First-principles data

Formula	Symmetry	System	Theory	Remark	Result
Rb2NiF6	Fm-3m	electrons	HSE06 with spin–orbit coupling	-	maximum S²σ/τ at 300 K 13 ×10¹⁰ W/(m K² s); maximum S²σ/τ at 600 K 15 ×10¹⁰ W/(m K² s); maximum S²σ/τ at 900 K 13 ×10¹⁰ W/(m K² s)
BaSrCaWO6	P-1	-	r2SCAN meta-GGA	-	highest longitudinal-optic (LO) polar mode frequency 734 1/cm
tetragonal Ca₃Al₂O₆ (calcium aluminum oxide)	I4/mmm, #139	-	r2SCAN meta-GGA	-	electron Fröhlich coupling constant 2.66; electron polaron binding energy 189 meV; electron polaron effective mass 1.1 m₀; hole Fröhlich coupling constant 3.95; hole polaron stabilization energy 287 meV; mean energy of the longitudinal polar phonons 69 meV
monoclinic CsH₅P₂O₆	C2/c, #15	-	r2SCAN meta-GGA	has imaginary modes	wavenumber of the most imaginary phonon mode -479 1/cm; phonon cut-off frequency ν_max 2824 1/cm; maximum longitudinal phonon frequency at the Gamma point 2824 1/cm
dzharkenite (FeSe₂)	-	-	HSE06 hybrid DFT	-	optical permittivity ε_opt 11.3; refractive index n 3.36; Δn 0.000; below-bandgap Fresnel reflectance 0.293; optical polarizability 8.87 Å³ per formula unit
R-MnO₂	-	-	r2SCAN+U	-	rms displacement of Mn along the a axis at 298 K 0.051 Å; root mean square displacement (RMSD) of Mn along the crystallographic b axis at 298 K 0.048 Å; u_rms,∥c(Mn, 298 K) 0.061 Å; rms displacement of O along the a axis at 298 K 0.067 Å; root mean square displacement (RMSD) of O along the crystallographic b axis at 298 K 0.060 Å; u_rms,∥c(O, 298 K) 0.072 Å
tetragonal MgBaPF	P4/nmm, #129	-	r2SCAN meta-GGA	-	volume per atom 22 Å3/atom
monoclinic Gd₂SiO₅	C2/c, #15	at 600 kelvin	r2SCAN meta-GGA	-	phonon thermal conductivity (κph) 1.7 W m-1 K-1; lattice thermal conductivity κ_pure of isotopically pure material 1.7 W m-1 K-1; phonon thermal conductivity κph in grains of size 100 nm 1.5 W m-1 K-1; lattice heat diffusivity 0.64 mm²/s; CV 2.70 MJ/(m³ K); heat-capacity-weighted relative anharmonic linewidth (% of phonon frequency) 4.3